First-principles data

Task: estimate the DD-r2SCANH result for Ag₂PbSe₂ (P3̄m1).
Answer: calculated band-gap energy 0.91 eV

Task: estimate the vdW-DF2 result for CuMg₃Rh₂ (P4/mmm) (remark: without LO-TO splitting).
Answer: highest phonon wavenumber at q = 0 (without LO–TO splitting) 301 cm-1